Simulation summary

formula  symmetry  system  method  remark  result
rutile titanium(IV) oxide  No. 136  iridium incorporated on the titanium sublattice (Ir_Ti), charge +2, spin 3/2, about D2h symmetry, nucleus: Ti with 6 O at 1.93 to 2.06 Å, 3.63 Å from the atom with the most spin, mean of 4 alike  PBEsol on HSE06 geometries  hardly checked against measurements for such a metal  ⁴⁷Ti Fermi contact term a_iso -0.81 MHz; ⁴⁷Ti anisotropic hyperfine coupling b (A∥ = a + 2b) -0.17 MHz
magnesium monoxide (MgO)  -  titanium incorporated on the magnesium sublattice (Ti_Mg), charge +1, spin 1/2, about D4h symmetry, nucleus: Ti with 6 O at 2.01 to 2.09 Å, part of the defect and with the most spin  r²SCAN on HSE06 geometries  transition-metal guests' couplings missed their lab check; much of the isotropic part may be the PAW potential's error; the orbital term is left out, and may be large; in a test radical the isotropic part was over 25% off the all-electron value  ⁴⁷Ti Fermi contact term a_iso 27.0 MHz
beta-trisilicon tetranitride  -  silicon-on-nitrogen antisite defect adjacent to titanium incorporated on the silicon sublattice (Si_N–Ti_Si), charge +2, spin 3/2, on the N site with 3 Si at a mean 1.74 Å, about Cs symmetry, nucleus: Ti with 5 N at 2.34 to 2.75 Å and 3 Si at 2.56 to 2.66 Å, part of the defect and with the most spin  r²SCAN on HSE06 geometries  transition-metal guests' couplings missed their lab check; the ground state is unsure; much of the isotropic part may be the PAW potential's error; the orbital term is left out, and may be large; in a test radical the isotropic part was over 25% off the all-electron value  ⁴⁷Ti Fermi contact term a_iso -4.39 MHz
tetragonal strontium titanium trioxide  -  nickel incorporated on the titanium sublattice (Ni_Ti), charge -1, spin 1/2, about C1 symmetry, nucleus: Ti with 6 O at 1.89 to 2.04 Å, 3.89 Å from the atom with the most spin  DD-PBE0 on HSE06 geometries  hardly checked against measurements for such a metal; some of the distortion may be the host's own  ⁴⁷Ti Fermi contact term a_iso -0.92 MHz; ⁴⁷Ti anisotropic hyperfine coupling b (A∥ = a + 2b) 0.09 MHz
monoclinic ZrO2  P21/c  Ti on Zr's site next to interstitial O, charge -1, spin 1/2, about C1 symmetry, nucleus: Ti with 7 O at 1.84 to 2.61 Å, part of the defect, 3.64 Å from the atom with the most spin  DD-PBE0 on HSE06 geometries  transition-metal guests' couplings missed their lab check; this charge is never the stable one  ⁴⁷Ti Fermi contact term a_iso -0.14 MHz; ⁴⁷Ti anisotropic hyperfine coupling b (A∥ = a + 2b) -0.07 MHz